Calculated properties

Q: What does TASK give for an Ga3-coordinated Se that takes the place of an N dangling-bond atom near the interface of SiO2 deposited on polar-face GaN (N-face GaN(000-1)/SiO2, interface no. 2, 1.1 Å on the GaN side) (remark: one site in one model; one charge is only metastable; its depth differs with its charge; the same calculation in HSE06 missed its lab check)?
A: The +2/+1 trap level above the GaN valence band edge is -0.47 eV.

Task: estimate the TASK result for an O vacancy with added H near the interface of Al2O3 on GaN(0001) (1.1 Å into the amorphous Al2O3 from interface 1, the Ga face, (0001), of GaN against Al2O3) (remark: one site in one model; a metastable level in HSE06; the passivant doesn't stay bonded at the defect; includes a wider rearrangement of the stack; the same calculation in HSE06 missed its lab check).
Answer: +3/+2 trap level above the GaN valence band edge 1.72 eV

Task: estimate the HSE06 result for a complex of one nitrogen vacancy and 2 hydrogen atoms near the interface of Al2SiO5 on GaN(0001) (Ga-face GaN(0001)/Al2SiO5, interface no. 1, 1.5 Å on the GaN side) (remark: one site in one model; a metastable level; its depth differs with its charge; this method missed its lab check).
Answer: +1/0 trap level above the GaN valence band edge 3.17 eV and 0/-1 trap level above the GaN valence band edge 3.05 eV

Task: estimate the HSE06 result for an N vacancy with added 2 H near the interface of Si3N4 on the polar faces of GaN (1.4 Å into the amorphous Si3N4 from interface 2, the N face, (000-1), of GaN against Si3N4) (remark: one site in one model; one charge is only metastable; the passivant doesn't stay bonded at the defect; this method missed its lab check).
Answer: +3/+2 trap level above the GaN valence band edge 3.42 eV and +2/+1 trap level above the GaN valence band edge -0.04 eV

Task: estimate the HSE06 result for Ga vacancy (V_Ga) near the heterojunction of pseudomorphic Al0.5Ga0.5N with GaN(0001) (3.6 Å deep in GaN from interface 1, the Ga-polar (0001) face of GaN in contact with Al0.5Ga0.5N, 4-fold N coordinated) (remark: one site in one model; this method missed its lab check).
Answer: 0/-1 trap level above the GaN valence band edge 1.38 eV, energy from the 0/-1 defect transition level up to the GaN CBM 1.83 eV, 0/-1 trap level above the Al0.5Ga0.5N valence band edge 1.81 eV, energy from the 0/-1 defect transition level up to the Al0.5Ga0.5N CBM 2.34 eV, -1/-2 trap level above the GaN valence band edge 1.81 eV and energy from the -1/-2 defect transition level up to the GaN CBM 1.40 eV

Q: What does HISS give for an F-decorated N vacancy near the interface of Al0.25Ga0.75N grown pseudomorphically on GaN(0001) (1.6 Å into the Al0.25Ga0.75N from interface 2, the N face, (000-1), of GaN against Al0.25Ga0.75N) (remark: one site in one model; a metastable level in HSE06; the same calculation in HSE06 missed its lab check)?
A: The +2/+1 trap level above the GaN valence band edge is 3.25 eV and the +1/0 trap level above the GaN valence band edge is 2.77 eV.

Task: estimate the HISS result for a Ga vacancy near the interface of HfO2 on GaN(0001) (3.5 Å into the GaN from interface 1, the Ga face, (0001), of GaN against HfO2, at a site bonded to 4 N) (remark: one site in one model; a metastable level in HSE06; a broken-symmetry spin state; the same calculation in HSE06 missed its lab check).
Answer: 0/-1 trap level above the GaN valence band edge 1.51 eV